SiI2OCH(CH3)2 adsorbed on Si-terminated C54-TiSi2(111) was studied in optB88-vdW//rev-vdW-DF2 (remark: the same calculation in rev-vdW-DF2 missed its lab check), where its formation energy relative to CH4(g), H2O(g), SiH4(g), HI(g) and H2(g) equals -1.75 eV.
A Zn atom (neighbours O at 1.92, 1.92, 2.01 and 2.14 Å; H at 1.86 Å; nearest metal Ga at 2.88 Å; 1.86 Å from the defect) at interstitial H (charge 0; as H on metal; nearest metals Zn at 1.9 Å, Ga at 1.9 Å, Ga at 2.2 Å, Ga at 2.9 Å and Zn at 2.9 Å) in amorphous Ga-Zn oxide (Ga:Zn = 5:1) was studied in HSE06 on r²SCAN geometries (remark: a learned potential made the glass; the isotropic part lacks core polarization; this form is never the stable one in HSE06), where its ⁶⁷Zn isotropic hf coupling equals -21.1 MHz, its zinc-67 principal hyperfine parameter A of smallest magnitude equals -11.2 MHz, its intermediate-magnitude ⁶⁷Zn A-tensor principal component equals -24.4 MHz and its largest-magnitude principal component of the zinc-67 hyperfine interaction equals -27.8 MHz.
Within r²SCAN+rVV10//rev-vdW-DF2, Si(CH3)3(N(CH3)2) adsorbed on W(110) (remark: the same calculation in rev-vdW-DF2 missed its lab check on binding energies) is found to have a harmonic-oscillator adsorption free energy at 10 Pa, 200 °C of 0.04 eV, a harmonic-oscillator adsorption free energy at 10 Pa, 300 °C of 0.33 eV and a harmonic-oscillator adsorption free energy at 10 Pa, 400 °C of 0.63 eV.
Within PBE0-D3(BJ), gaseous Ga(EtCp) is found to have a dipole moment μ of 0.36 D, a highest occupied molecular orbital (HOMO) energy of -6.62 eV, a calculated E_LUMO − E_HOMO of 6.30 eV, a ZPE of 366.7 kJ mol⁻¹, a standard molar entropy at 298 K of 377 J/(mol K) and an ω of the strongest IR band (harmonic) of 805 cm-1.
Within ωB97M-V/C-PCM//B3LYP-D4, Si–Ge bond cleavage in Si(GeH3)(OH)2-GeH3 (a cluster model of SiGe) by NH2O⁻ in aqueous solution (3 additional explicit water molecules, 1 M etchant, associative mechanism) (remark: this method missed its lab check) is found to have a reactant-complex free energy at 25 °C, referenced to the free reactants of -38.1 kJ mol⁻¹, a Gibbs energy of activation for TS1 measured from the separated reactants (Si-O formation and H transfer, 25 °C) of 7.5 kJ mol⁻¹, a relative free energy ΔG of the adduct IM1 at 25 °C (separated reactants taken as zero) of -25.5 kJ mol⁻¹, a ΔG‡(TS2) with respect to the separated reactants for Si–Ge bond scission at 25 °C of -24.6 kJ mol⁻¹, a Gibbs free energy of the second intermediate (bond cleaved, new group on the central atom) relative to the separated reactants at 25 °C of -56.7 kJ mol⁻¹ and a G(TS3, H transfer) − G(isolated reactants) at 25 °C of -42.2 kJ mol⁻¹.
gadolinium-doped tetragonal ZrO2 (space group P42/nmc) with Gd on 6.25% of its cation sites and compensating vacancies on 1.56% of its O sites (Zr30Gd2O63 SQS supercell, one configuration, matched to the polar phase's (001) plane at -2% biaxial strain, own lowest-energy orientation) was studied in r²SCAN+rVV10, where its mean net Bader charge of Gd equals 2.22 e, its mean net Bader charge of Zr equals 2.69 e and its mean net Bader charge of O equals -1.35 e.
the Σ67 (337)[1-10] symmetric tilt grain boundary in fluorite CoSi2 was studied in LAK + Landauer transport (remark: the same calculation in r2SCAN missed its lab check on pure metals' clean boundaries; a lower structure may exist; may depend on the cell's size; the boundary changed form in its last relaxation), where its area-specific resistance equals 1.53 fΩ m², its mean electron reflection probability equals 55.1 % and its conductance per area from the Landauer formula equals 0.3593 ×10¹⁵ S/m².
rutile TiO2 with 2 Al for Ti and 1 O vacancy in 8 formula units (lowest arrangement found, (110) film at 0% biaxial strain, space group Cm, the ideal rutile cell's axes a ≤ b) was studied in PBEsol on r²SCAN+rVV10 geometries (remark: this method missed its lab check), where its ε∞,aa equals 5.57, its ion-clamped dielectric constant along b equals 5.57 and its ε∞ along c equals 6.51.
Within RPBE//rev-vdW-DF2, the CH2CHCHCH2O + O → CH2CHCCH2O + OH reaction with all species adsorbed on Ru(10-11) (remark: not checked against measurements) is found to have a ΔE_rxn (species adsorbed separately) of 0.18 eV.
An O atom (of a hydroxyl; neighbours In at 2.22 Å (which has 6 O), In at 2.28 Å (5 O), In at 2.30 Å (5 O); H at 1.007 Å; 1.01 Å from the defect) at interstitial H (charge +1; as a hydroxyl; nearest metals In at 2.7 Å, Ga at 2.7 Å, In at 2.7 Å, In at 2.8 Å and In at 2.9 Å) in a-In–Ga–Zn–O with cation ratio In:Ga:Zn = 4:1:1 was studied in LAK on r²SCAN geometries (remark: such values missed their lab check; a learned potential made the glass), where its C_Q (e²qQ/h) of ¹⁷O equals -4.42 MHz and its quadrupolar asymmetry equals 0.66.
Within r²SCAN on r²SCAN+rVV10 geometries, a freestanding HfO2 membrane with (001) faces and 6 cation layers, derived from the polar oIII polymorph (Pca2_1) (polar direction c, O exchanged for NH at a coverage of 1 per 26 Å² per face, face signs follow the as-cut polarization) (remark: not checked against measurements; the film left that phase as it relaxed, and what it became depends on the search; sensitive to the arrangement of H) is found to have a vacuum level offset ΔE_vac (positive polar face minus negative polar face) of 0.00 eV.
Within transition-state theory on ωB97M-V//PBE0-D3(BJ), the gas-phase reaction Ti(tBu)4 → TiH(tBu)3 + Me2C=CH2 (remark: not checked against measurements) is found to have a log10(k∞/s⁻¹) at 200 °C of -4.8, a log10(k∞/s⁻¹) at 300 °C of -1.6 and a log10(k∞/s⁻¹) at 400 °C of 0.6.
an isolated Co adatom on the bare GaN(10-10) surface was studied in transition-state theory on PBEsol with r²SCAN+rVV10's prefactor (remark: the same calculation in r2SCAN+rVV10 missed its lab check on barriers; assumes that the spin changes freely along the path; functionals disagree on its spin), where its hopping rate per path in the easiest direction at 25 °C equals 23000 s⁻¹, its hopping rate per path in the easiest direction at 100 °C equals 990000 s⁻¹, its hopping rate per path in the easiest direction at 250 °C equals 7.4e+07 s⁻¹ and its hopping rate per path in the easiest direction at 400 °C equals 8.1e+08 s⁻¹.
Within PBEsol (partly with r²SCAN force constants) + T-matrix and Boltzmann transport, a Co-for-In substitution in zinc blende indium phosphide (F-43m, #216) (1 × 10^20 defects per cm^3, each with charge -1 and 3 unpaired electrons, no phonon scattering by free carriers) (remark: the same calculation in r2SCAN missed its lab check on dopants that give free carriers; the defect's scattering is probably a little low; leaves out scattering by the defect's spin or reorientation) is found to have a lattice thermal conductivity κL at 200 K of 41.6 W/m·K, a lattice thermal conductivity κL at 400 K of 21.7 W/m·K and a lattice thermal conductivity κL at 600 K of 13.9 W/m·K.
S_Al in CuAl2(001) (θ phase, Al termination, depth 2.3 Å) (S shifts off the site during geometry optimization) was studied in r²SCAN+rVV10 on rescaled rev-vdW-DF2 geometries (remark: the same calculation in rev-vdW-DF2 missed its lab check on pure metals; metastable, as the impurity lies over 1 eV lower away from the site), where its E_f(S_Al) referenced to H2S(g) − H2(g) and solid Al equals 0.81 eV and its ΔE_seg (this site minus the equivalent site at 4.7 Å depth) equals 0.10 eV.
A full inhibitor layer of aniline (bound by aniline + OH* → C6H6N* + H2O) on La2O3(0001) (hexagonal, hydroxylated, 10.0 OH/nm²) (1.20 nm² supercell, coverage of 3.3 molecules/nm²) was studied in r²SCAN+rVV10 (remark: sensitive to the site; the full layer is unfavourable at 200 °C and 100 Pa; the slab has a lower form), where its mean N–La bond distance between adsorbate and surface equals 2.72 Å, its mean C–La bond distance between adsorbate and surface equals 3.10 Å, its Bader charge of the largest adsorbed moiety of a molecule, averaged over the molecules equals -0.74 e and its change in the surface-normal dipole moment per cell compared with the uninhibited surface, positive if its positive end is on the vacuum side equals -0.92 e Å.